Simulation summary

Formula  Space group  Case  Theory  Result
Ta5V  Cmmm  biaxially strained by +1.5% in the (010) plane  PBEsol+DMFT  maximum long-time d-shell magnetic moment in the paramagnetic phase 0.575 μB; largest instantaneous d-shell moment m_inst 1.946 μB; quasi-particle mass in units of the bare band mass 1.144
Ca2PdO4  Cmmm  -  PBEsol+DMFT  maximum long-time d-shell magnetic moment in the paramagnetic phase 0.000 μB; largest instantaneous d-shell moment m_inst 1.111 μB
Ti3C2Al  P63/mmc  -  PBEsol+DMFT  maximum long-time d-shell magnetic moment in the paramagnetic phase 0.065 μB; largest instantaneous d-shell moment m_inst 1.530 μB; quasi-particle mass in units of the bare band mass 1.091
NaRhSe2  R-3m  -  PBEsol+DMFT  maximum long-time d-shell magnetic moment in the paramagnetic phase 0.032 μB; largest instantaneous d-shell moment m_inst 1.163 μB